DFT results

At the r²SCAN+rVV10//rev-vdW-DF2 level, the elementary step *BBr → *B + *Br on W(110) (remark: the same calculation in rev-vdW-DF2 missed its lab check) shows an activation energy from the adsorbed reactant of 0.12 eV.

At the r²SCAN on HSE06 geometries level, a V_Al center in alpha-alumina [R-3c] (charge -1, spin 1, about C1 symmetry, nucleus: O with 3 Al at 1.77 to 1.84 Å, 3.12 Å from the atom with the most spin) (remark: in a test radical the isotropic part was over 25% off the all-electron value) shows an isotropic hyperfine parameter a for ¹⁷O of -9.86 MHz and an electron–nuclear dipolar coupling constant T for ¹⁷O (A∥ = A_iso + 2T) of -8.61 MHz.